| crystal | symmetry | case | functional | remark | result | observed |
|---|---|---|---|---|---|---|
| PtZrGe2 | P4/nmm | on the lattice of ZrCoGe2 | DFT-r2SCAN | - | resistivity from phonons at 300 K (in the basal plane) 19.74 μΩ cm; resistivity from phonons at 300 K (along c) 37.63 μΩ cm; electron-phonon coupling constant λ 0.540; electrons' mean free path at 300 K 6.727 nm | - |
| BaSr3Pd | I4mm | - | DFT-PBEsol | doubtful | resistivity from phonons at 300 K (in the basal plane) 51.40 μΩ cm; resistivity from phonons at 300 K (along c) 34.27 μΩ cm; electron-phonon coupling constant λ 0.116; electrons' mean free path at 300 K 11.99 nm | - |
| Pd2CaSb | R-3m | - | DFT-r2SCAN | - | resistivity from phonons at 300 K (in the basal plane) 19.23 μΩ cm; resistivity from phonons at 300 K (along c) 109.8 μΩ cm; electron-phonon coupling constant λ 0.585; electrons' mean free path at 300 K 5.509 nm | - |
| W5Ta | P-3m1 | - | DFT-PBEsol | - | resistivity from phonons at 300 K (in the basal plane) 3.995 μΩ cm; resistivity from phonons at 300 K (along c) 4.181 μΩ cm; electron-phonon coupling constant λ 0.196; electrons' mean free path at 300 K 24.72 nm | - |
| V2W3CN4 | P3m1 | - | DFT-r2SCAN | - | resistivity from phonons at 300 K (in the basal plane) 26.96 μΩ cm; resistivity from phonons at 300 K (along c) 29.46 μΩ cm; electron-phonon coupling constant λ 0.561; electrons' mean free path at 300 K 5.268 nm | - |
| LaRuGe | P63/mmc | - | DFT-PBEsol | - | resistivity from phonons at 300 K (in the basal plane) 50.44 μΩ cm; resistivity from phonons at 300 K (along c) 68.58 μΩ cm; electron-phonon coupling constant λ 0.667; electrons' mean free path at 300 K 3.038 nm | - |
| Co2YSi2 | I4/mmm | - | DFT-r2SCAN | - | resistivity from phonons at 300 K (in the basal plane) 16.54 μΩ cm; resistivity from phonons at 300 K (along c) 7.927 μΩ cm; electron-phonon coupling constant λ 0.171; electrons' mean free path at 300 K 13.03 nm | - |
| Mo2WTaN4 | P-3m1 | - | DFT-r2SCAN | - | resistivity from phonons at 300 K (in the basal plane) 12.95 μΩ cm; resistivity from phonons at 300 K (along c) 68.32 μΩ cm; electron-phonon coupling constant λ 0.738; electrons' mean free path at 300 K 5.227 nm | - |
| ScZnSe2 | P4/mmm | - | DFT-r2SCAN | - | resistivity from phonons at 300 K (in the basal plane) 23.09 μΩ cm; resistivity from phonons at 300 K (along c) 34.65 μΩ cm; electron-phonon coupling constant λ 0.445; electrons' mean free path at 300 K 5.949 nm | - |
| Be2V | P63/mmc | on the lattice of Be2Mo | DFT-r2SCAN | - | resistivity from phonons at 300 K (in the basal plane) 41.15 μΩ cm; resistivity from phonons at 300 K (along c) 27.71 μΩ cm; electron-phonon coupling constant λ 0.206; electrons' mean free path at 300 K 6.628 nm | - |
| TaTiC2 | P4mm | - | DFT-PBEsol | - | resistivity from phonons at 300 K (in the basal plane) 16.36 μΩ cm; resistivity from phonons at 300 K (along c) 15.21 μΩ cm; electron-phonon coupling constant λ 0.501; electrons' mean free path at 300 K 6.465 nm | - |
| AuGeP2 | I-42d | - | DFT-r2SCAN | - | resistivity from phonons at 300 K (in the basal plane) 51.51 μΩ cm; resistivity from phonons at 300 K (along c) 46.93 μΩ cm; electron-phonon coupling constant λ 0.639; electrons' mean free path at 300 K 4.233 nm | - |
| BaCu2GaS4 | I-42m | - | DFT-PBEsol | doubtful | resistivity from phonons at 300 K (in the basal plane) 114.8 μΩ cm; resistivity from phonons at 300 K (along c) 319.5 μΩ cm; electron-phonon coupling constant λ 0.637; electrons' mean free path at 300 K 2.544 nm | - |
| PtAl2BaSi | I4mm | on the lattice of BaMg2PtSi | DFT-PBEsol | - | resistivity from phonons at 300 K (in the basal plane) 28.01 μΩ cm; resistivity from phonons at 300 K (along c) 45.58 μΩ cm; electron-phonon coupling constant λ 0.579; electrons' mean free path at 300 K 5.313 nm | - |
| Al3In2CuSc3 | P-62m | - | DFT-r2SCAN | - | resistivity from phonons at 300 K (in the basal plane) 29.77 μΩ cm; resistivity from phonons at 300 K (along c) 70.03 μΩ cm; electron-phonon coupling constant λ 0.337; electrons' mean free path at 300 K 6.199 nm | - |
| Zr3BN | R-3 | - | DFT-r2SCAN | - | resistivity from phonons at 300 K (in the basal plane) 103.5 μΩ cm; resistivity from phonons at 300 K (along c) 116.5 μΩ cm; electron-phonon coupling constant λ 0.783; electrons' mean free path at 300 K 1.906 nm | - |
| RhCu2Al4 | I4/mmm | - | DFT-r2SCAN | - | resistivity from phonons at 300 K (in the basal plane) 12.40 μΩ cm; resistivity from phonons at 300 K (along c) 11.85 μΩ cm; electron-phonon coupling constant λ 0.413; electrons' mean free path at 300 K 10.27 nm | - |
| Ti2Ge | I4/mmm | - | DFT-PBEsol | - | resistivity from phonons at 300 K (in the basal plane) 60.57 μΩ cm; resistivity from phonons at 300 K (along c) 30.84 μΩ cm; electron-phonon coupling constant λ 0.248; electrons' mean free path at 300 K 6.360 nm | - |
| gamma AlTi | - | - | DFT-r2SCAN | - | resistivity from phonons at 300 K (in the basal plane) 14.15 μΩ cm; resistivity from phonons at 300 K (along c) 26.09 μΩ cm; electron-phonon coupling constant λ 0.379; electrons' mean free path at 300 K 6.086 nm | AlTi (phase not stated): resistivity 48.5 μΩ cm (fused sample) |
| Sr2NiCuSb2 | P-6m2 | - | DFT-r2SCAN | - | resistivity from phonons at 300 K (in the basal plane) 17.25 μΩ cm; electron-phonon coupling constant λ 0.204; electrons' mean free path at 300 K 10.26 nm | - |
| AlGa2Pt2 | P-3m1 | on the lattice of Ni2Ga2Al | DFT-r2SCAN | - | resistivity from phonons at 300 K (in the basal plane) 4.303 μΩ cm; resistivity from phonons at 300 K (along c) 6.047 μΩ cm; electron-phonon coupling constant λ 0.169; electrons' mean free path at 300 K 32.09 nm | - |
| Al2LaSi2 | P-3m1 | - | DFT-r2SCAN | - | resistivity from phonons at 300 K (in the basal plane) 14.68 μΩ cm; resistivity from phonons at 300 K (along c) 88.03 μΩ cm; electron-phonon coupling constant λ 0.332; electrons' mean free path at 300 K 9.115 nm | - |
| Nb2Ta3VC3 | P3m1 | - | DFT-r2SCAN | - | resistivity from phonons at 300 K (in the basal plane) 24.09 μΩ cm; resistivity from phonons at 300 K (along c) 24.89 μΩ cm; electron-phonon coupling constant λ 0.213; electrons' mean free path at 300 K 12.84 nm | - |
| InCuHf2 | P4/mmm | - | DFT-r2SCAN | - | resistivity from phonons at 300 K (in the basal plane) 57.76 μΩ cm; resistivity from phonons at 300 K (along c) 68.39 μΩ cm; electron-phonon coupling constant λ 0.642; electrons' mean free path at 300 K 3.209 nm | - |